Benchmark for Dy8CoGa3 (P63mc)

### Lattice constant a
| source | value | notes |
|---|---|---|
| PBE | 10.02 Å | calculated |
| lab | 10.014 Å | Pr8CoGa3 type |

### Lattice constant c
| source | value | notes |
|---|---|---|
| PBE | 6.931 Å | calculated |
| lab | 6.871 Å | Pr8CoGa3 type |